We ran DFT-PBE on TaTiO4 (space group Cmmm) (+1.5% biaxial strain in the (100) plane) and found that its unit cell dimension a is 6.641 Å, its lattice parameter b is 6.916 Å, its lattice parameter c is 3.068 Å, its crystal density is 6.902 g cm⁻³, its mean nearest-neighbour distance is 2.023 Å and its distance from tantalum to the closest atom in its first coordination shell is 2.011 Å.